rev-vdW-DF2//r²SCAN+rVV10 run on bare Cu(100) following bromine adsorption, 15.8 × 10¹⁴ cm⁻² Br added, removal of one surface atom as Cu(g), 1.01 nm² slab cell (remark: not checked against measurements; a rebuilt layer, which a real surface needn't reach; an upper bound) finished: removal energy at the easiest site found, with any ligands taken from the surface = 3.51 eV
ωB97M-V/SMD//B3LYP-D4 run on aqueous oxidation of the Si-H bond of Si(OSiH3)(SiH3)(OH)-H (a cluster model of silicon with oxygen) by peracetic acid, 3 additional explicit water molecules, 1 M etchant, stepwise oxidation (remark: this method missed its lab check) finished: ΔG(separated reactants → reactant complex) at 25 °C = 17.9 kJ mol⁻¹, Gibbs energy change at 25 °C on going from the separated reactants to transition state 1 (Si-O formation accompanied by 2 H transfers) = 62.6 kJ mol⁻¹, ΔG(INT) vs. separated reactants (adduct, 25 °C) = 61.0 kJ mol⁻¹, Gibbs energy at 25 °C of the second activated complex (formation of H–O, scission of Si–H and O–O, transfer of hydrogen) taking the separated reactants as zero = 96.3 kJ mol⁻¹, ΔG of the product complex vs. separated reactants (25 °C) = -439.0 kJ mol⁻¹
DFT-r2SCAN run on N on O's site in amorphous In-Ga-Zn oxide (In:Ga:Zn = 10:1:1), at an O site originally bonded to Ga at 1.84 Å, Ga at 1.86 Å, Zn at 1.94 Å, Fermi level at the conduction band minimum, against ½N2 and ½O2 (remark: a learned potential made the glass; not checked against measurements, and a related check on crystals missed; a single hole may be bound too weakly; one site in one model; includes a lasting rearrangement of the glass) finished: formation energy of the defect in the 0 charge state = 4.05 eV
HSE06 on r²SCAN geometries run on excess In atom dissolved in fluorosilicate glass (SiOF) at 7% F, charge state 0, averaged over the lowest-energy site in each cell (remark: not checked against measurements; the glass is a bond-switching model) finished: incorporation energy relative to an isolated In atom = 0.12 eV
DFT-PBEsol run on a-Ir₈₀B₂₀, generated by melt quenching (remark: a learned potential made the glass) finished: density of states at the Fermi energy N(EF) = 0.88 states/(eV atom)
RPBE//rev-vdW-DF2 run on dissociation of adsorbed CHCCHCHCHC into adsorbed CCHCHCHC and adsorbed CH on the Ru/Si-terminated (110) surface of CsCl-type RuSi (remark: not checked against measurements) finished: ΔrE for separately adsorbed species = 0.78 eV
r²SCAN on r²SCAN+rVV10 geometries run on hydroxylated monoclinic ZrO₂(1̄11) surface (4.5 bridging OH/nm²), surface Zr atom (bonded to 6 O, and to O of the adsorbate; 1.6 Å below the adsorbate-free surface's top heavy atom) beside reacted BuPO3H2 (split into C4H10O3P (on Zr) and H (on O)), adsorbate coverage of 0.75 per nm² (remark: other products may be lower) finished: Bader atomic charge q(Zr) in the electronic ground state = 2.65 e, q_Bader(Zr) with the core hole (hole charge included) = 2.70 e
DFT-r2SCAN run on TaN (tantalum(III) nitride) [P6̄m2], (101̄0) surface plane, WC-type structure, 17.8 Å slab, relaxed in the 1×1 cell, cut between atomic planes 1.70 Å apart, with N outermost on one side and Ta on the other, on the side cut with Ta outermost, for the outermost N atom finished: out-of-plane displacement Δz from the bulk site (positive outward) = 1.13 Å, in-plane displacement from the bulk position = 1.44 Å, Bader charge = -1.64 e, d_min(N-Ta) = 2.109 Å
ωB97M-V//ωB97X-D3(BJ) run on splitting of a free InH(NH₃) molecule into neutral In(NH₃) and H fragments (remark: not checked against measurements) finished: dissociation energy at 0 K = 2.60 eV
DFT-r2SCAN run on a-GaZnO (Ga:Zn = 1:2), O atom (bonded to 1 Ga and 2 Zn; 2.88 Å from the defect) at interstitial H (charge +1; as a hydroxyl; nearest metals Ga at 2.4 Å, Zn at 2.5 Å, Zn at 2.5 Å, Zn at 2.6 Å and Zn at 2.8 Å) (remark: such values missed their lab check; a learned potential made the glass; includes a lasting rearrangement of the glass) finished: ¹⁷O QCC (C_Q) = 4.71 MHz, electric field gradient asymmetry parameter = 0.88
LAK + Boltzmann transport with a constant mean free path run on Hg₂AsF₆ [C2/m], relaxed using the r2SCAN functional, a the shortest axis and b the longest (remark: not checked against measurements; without dispersion, so weakly bound layers or chains may lie too far apart) finished: orbital contribution to the transverse MR ratio (3-axis avg., B·λ = 100 T·nm) = 0.22 %, orbital contribution to the transverse MR ratio (3-axis avg., B·λ = 1000 T·nm) = 22 %, three-axis-averaged longitudinal orbital magnetoresistance at Bλ = 100 T·nm = 0.008 %, three-axis-averaged longitudinal orbital magnetoresistance at Bλ = 1000 T·nm = 0.50 %
DFT-r2SCAN run on zincblende gallium(III) antimonide [F4̄3m], P atom occupying a Sb lattice site (P_Sb), uncharged finished: P displacement from the ideal lattice site = 0.00 Å
r²SCAN+rVV10 run on bilayer of WSSe (S-W-Se from the bottom) on WSe2 sliding from AbA BaB to AbA CbC stacking, stacking listed bottom to top, anions in uppercase, layers strained to a common in-plane lattice constant (remark: not checked against measurements) finished: lattice parameter = 3.268 Å, WSe₂ layer biaxial strain = -1.06 %, biaxial strain of the WSSe (S-W-Se from the bottom) layer = 0.97 %, magnitude of the electrostatic potential step across a lone WSSe layer on this lattice = 0.706 V, change in the electrostatic potential step (top vacuum minus bottom vacuum) = -12.0 mV, switchable 2D polarization (half the absolute change in out-of-plane dipole moment per unit area) = 0.053 pC/m
r²SCAN+rVV10 run on Ir(111), with a quarter layer of O in fcc hollows (2×2), etch step HF(g) → F (on 1 Ir) + H (on 1 O) (HF splitting its H-F bond, starting over Ir and O), 1.02 nm² slab cell finished: atomic charge of the reacting Ir atom at the transition state from Bader analysis = 0.14 e, atomic charge of the reacting O atom at the transition state from Bader analysis = -0.93 e, atomic charge of the reacting F atom at the transition state from Bader analysis = -0.69 e, atomic charge of the reacting H atom at the transition state from Bader analysis = 0.70 e
HSE06 ΔSCF run on slab of Al₀.₂₅Ga₀.₇₅N with Si₃N₄-covered polar faces, N atom (bonded to 2 Si at 1.69 to 1.70 Å and 1 Ga at 1.92 Å; 1.1 Å into the amorphous Si3N4 from the interface at the metal face (0001) of Al0.25Ga0.75N) in a stack (remark: atoms' shifts narrowly missed their lab check; one small model of the interface; includes this model's interface dipole) finished: EB − ⟨EB⟩ for N 1s (average taken inside the Al₀.₂₅Ga₀.₇₅N) = -0.42 eV
DFT-r2SCAN run on sapphire (aluminum(III) oxide), O-O pair (Oᵢ–Oᵢ), charge 0, C2 symmetry, local vibrational mode: the 3rd highest of 4 found about its light atoms, mostly of atoms other than the defect's O and O (remark: its lab check passed, but had no case like this; the structure may be metastable in r2SCAN) finished: harmonic wavenumber = 932 1/cm, harmonic wavenumber ν̃ of the doubly ¹⁸O-labelled defect (both ¹⁶O replaced) = 931 1/cm
LAK on r²SCAN geometries run on low-density amorphous InGaZnO₄ (5.53 g/cm³), Ga atom (bonded to 4 O; 2.85 Å from the defect) at an O vacancy holding two H (charge +2; as one H on metal and a hydroxyl; the missing O was bonded to 2 In and 2 Zn; nearest metals In at 1.9 Å, In at 2.1 Å, Zn at 2.4 Å, Zn at 3.1 Å and Ga at 3.6 Å) (remark: such values missed their lab check; a learned potential made the glass) finished: ⁷¹Ga quadrupole coupling constant (C_Q) = -15.6 MHz
PBE0-D3(BJ)//ωB97X-D3(BJ) run on gas-phase reaction HfCpCl3 + Si(NH2)4 → Hf(NH2)Cl3 + Si(NH2)3(cyclo[CHCHCHCHCH]), second reactant: a molecular model of an amino group; surface modeled: silicon nitride (remark: not checked against measurements; another of the model's groups binds in the highest saddle, which may lie too low) finished: ΔHTS (298 K, singlet, step 2 of 2, vs. separated reactants) = 70.3 kJ mol⁻¹
DD-PBE0 on HSE06 geometries run on cubic Y2O3 [Ia-3], vacancy of Y, charge 0, spin 1/2, on the Y site with 6 O at a mean 2.28 Å, about C2 symmetry, nucleus: Y with 6 O at 2.16 to 2.57 Å, 2.57 Å from the atom with the most spin, mean of 2 alike (remark: the isotropic part lacks core polarization) finished: ⁸⁹Y isotropic hyperfine coupling constant = 1.11 MHz, anisotropic ⁸⁹Y hyperfine parameter b (A∥ = a + 2b) = -0.23 MHz
ωB97M-V/SMD//B3LYP-D4 with 12 explicit outer waters and a learned potential's vibrations run on the aqueous conversion of [Ti(HPO4)(OH)3(H2O)2]⁻ (octahedral, singlet, ligand bound by 1 phosphoryl O, protonated at phosphoryl O) to [Ti(HPO4)(OH)3(H2O)]⁻ (octahedral, singlet, ligand bound by 2 phosphoryl O, protonated at phosphoryl O), balanced by liquid water; ligand, in any protonation state: phosphate (remark: not checked against measurements; unsure by about 10 kJ/mol) finished: change in standard Gibbs free energy at 25 °C = 13.0 kJ mol⁻¹
RPBE run on pseudomorphic V film on Pt(110) (remark: the same calculation in r2SCAN+rVV10 missed its lab check on wetting) finished: energy per atom to add ML 1, referenced to strain-free bulk metal (negative if wetting) = -0.79 eV, energy change per atom on transferring metal from its unstrained bulk to monolayer 2 = 0.58 eV, energy change per atom on transferring metal from its unstrained bulk to monolayer 3 = -0.30 eV, Δγ for the first monolayer, bulk-metal reference = -1.12 J m-2, Eb per atom at 1 ML vs. free atoms (positive = bound) = 5.62 eV, energy per atom to bury the first monolayer beneath the top substrate layer = -0.57 eV
HSE06-D3//r²SCAN+rVV10 run on SiBr₄ on clean Ge(100)-p(2×2) with buckled dimers, coverage 0.78 per nm², reacted: split into SiBr3 (on Ge) and Br (on Ge), 1 Br-Si bond opened (remark: the same calculation in r2SCAN+rVV10 missed its lab check; other products may be lower) finished: reactive adsorption energy from the gas (negative if exothermic) = -2.52 eV
RPBE//r²SCAN+rVV10 run on silicon (100) surface, initially bare with p(2×2) buckled dimers, with 6.8 × 10¹⁴ F atoms/cm² adsorbed, 1.18 nm² slab cell (remark: r2SCAN+rVV10 missed its lab check on level shifts) finished: vacuum level shift relative to the unmodified surface, referenced to the electrostatic potential deep in the slab = 1.18 eV
transition-state theory on r²SCAN+rVV10 (no better than guessing on published processes) run on clean Mo(110) vs. amorphous SiO₂ with 4.1 OH/nm², initial uptake of MoO2Cl2 after the inhibitor butylphosphonic acid (100 Pa; a layer with a one-molecule gap in each cell wherever it stays), gas-phase precursor at a pressure of 10 Pa (remark: this method missed its lab check on sticking probabilities; first steps on ideal surfaces, not a film's selectivity; one patch of a glass that a learned potential made; the slab has a lower form; this approach missed its lab check on selectivity; uptake on SiO2 may be too high) finished: lg of the substrate-to-substrate uptake rate ratio, Mo(110) divided by SiO₂, T = 250 °C = -7.7
r²SCAN with semicore states run on amorphous indium gallium zinc oxide with an atomic ratio of In:Ga:Zn = 2:2:1, 28 Ga atoms, quenched sample no. 3, free of defects (remark: such values missed their lab check; a learned potential made the glass) finished: mean absolute C_Q(⁷¹Ga) (all sites) = 18.6 MHz, average magnitude of C_Q(⁷¹Ga) for the 18 Ga atoms bonded to 4 O = 19.6 MHz, average magnitude of C_Q(⁷¹Ga) for the 10 Ga atoms bonded to 5 O = 16.8 MHz
transition-state theory on optB88-vdW//r²SCAN+rVV10 run on W(110) (clean surface), tetrakis(dimethylamido)hafnium adsorbed on a full inhibitor layer of butanethiol (bound by BuSH → C4H9* + S* + ½ H2; 2.7 per nm²), less one molecule per cell,, in-plane cell area 1.48 nm² (remark: not checked against measurements; the inhibitors move aside, over an unknown barrier; with estimated vibrations) finished: activation energy for molecular desorption from the Arrhenius equation at 250 °C = 1.41 eV, log10 of the rate coefficient for molecular desorption in s⁻¹ at 150 °C = 6.8, log10 of the rate coefficient for molecular desorption in s⁻¹ at 250 °C = 10.1, log10 of the rate coefficient for molecular desorption in s⁻¹ at 350 °C = 12.2
B2GP-PLYP-D3(BJ)//ωB97X-D3(BJ) run on dissociative electron capture by gaseous IrCl(CO)₂ to give Ir(CO)₂ + Cl⁻ (remark: not checked against measurements) finished: thermochemical threshold at 0 K = 0.47 eV
LAK run on N substituting for O in a stack of amorphous Al₂O₃ sandwiched between TaN(001) electrodes, with 4.8 nm⁻² of excess O, 2.1 Å from the terminating plane of the electrode at interface 1, local bonding 2 Al + 1 Ta, density per area 8.0×10¹³ cm⁻² (remark: one site in one model; only its sign was checked against measurements) finished: ΔSBH for electrons (positive = increase in effective work function) = 0.04 eV
r²SCAN-D4//ωB97X-D3(BJ) run on splitting of a free CHBrI molecule into neutral CHI and Br fragments (remark: not checked against measurements; a ground state's spin is unsure) finished: dissociation energy at 0 K = 3.36 eV
RPBE//rev-vdW-DF2 run on reaction TaF₅* + SiH₃* → TaF₄* + SiH₃F* on the Si-terminated TaSi₂(101̄2) surface (remark: the saddle is only one stage's, and another may be higher; DFT didn't follow the whole path) finished: activation energy Ea (reference: reactants adsorbed separately) = 0.82 eV
RPBE run on asymmetric 27.8° grain boundary (2 -8 7)/(-10 4 1) (Σ13) in CsCl-type IrAl (remark: not checked against measurements) finished: grain boundary energy per unit area = 1.42 J m-2
ωB97M-V//ωB97X-D3(BJ) run on gaseous GeMe3(OSiMe3), name: trimethyl(trimethylsiloxy)germane finished: C 2p AO contribution to the ionized MO (vertical ionization) = 45 %, O 2p AO contribution to the ionized MO (vertical ionization) = 41 %, C 2s AO contribution to the ionized MO (vertical ionization) = 4 %, hole-orbital RMS radius (vertical ionisation) = 2.2 Å